{"compound": "PuAu5", "space_group": "P6/mmm", "method": "GGA-PBEsol", "volume [Å³/atom]": 20}
{"compound": "CH6F6N3As", "space_group": "R-3m, #166", "system": "pressurized to 3 GPa", "method": "r²SCAN+D3(BJ)", "lattice constant a [Å]": 8.132, "lattice constant c [Å]": 14.96, "density [g/cm³]": 2.896, "change in volume [%]": -10.77}
{"compound": "Zn2TlKP2", "space_group": "P-3m1, #164", "system": "at the lattice parameters of RbTlZn2P2", "method": "B3LYP", "calculated band gap [eV]": 1.5}
{"compound": "Hf2CoAl4", "space_group": "Cm", "system": "on the lattice of Ti2CoAl4", "method": "r²SCAN", "density of states within about 0.2 eV of the Fermi level [states/eV per atom]": 0.583}
{"compound": "AuTi4AsO2", "space_group": "P-6m2, #187", "method": "r²SCAN", "volume [Å³/atom]": 13}
{"compound": "AuCdSb", "space_group": "P63mc, #186", "system": "at the lattice parameters of MgAuSb", "method": "MACE-MPA-0 (machine-learned potential)", "shear modulus (Hill average) [GPa]": 8.10, "Young's modulus (Hill average) [GPa]": 23.44, "elastic constant C11 [GPa]": 89.66, "elastic constant C12 [GPa]": 83.74, "elastic constant C13 [GPa]": 59.62, "elastic constant C33 [GPa]": 83.21}
{"compound": "ZnCdLa2Sb2O2", "space_group": "P-4m2, #115", "method": "MACE-MPA-0 (machine-learned potential)", "formation energy [eV/atom]": -1.8}
{"compound": "Mn7Ir", "space_group": "Fm-3m, #225", "system": "uniaxial [001] strain of +1%, laterally clamped", "method": "GGA-PBEsol", "remark": "doubtful", "magnetic moment [μB/atom]": 0.0}